First-principles data

We ran r²SCAN on CoAl (space group Pm-3m, cubic) (tensile loading in the [211] direction, uniaxial stress state) (remark: run without spin, though a magnetic state lies lower at the highest stress) and found that its minimum Co–Co distance at maximum stress among atoms that are neighbors in the unstrained crystal is 2.75 Å, its longest Co–Co bond length at peak stress (bonds as defined in the unstrained crystal) is 3.28 Å, its minimum Al–Al distance at maximum stress among atoms that are neighbors in the unstrained crystal is 2.75 Å, its longest Al–Al bond length at peak stress (bonds as defined in the unstrained crystal) is 3.28 Å, its minimum Co–Al distance at maximum stress among atoms that are neighbors in the unstrained crystal is 2.43 Å and its d_max(Co–Al) at peak stress over pairs that are neighbors at zero strain is 2.75 Å.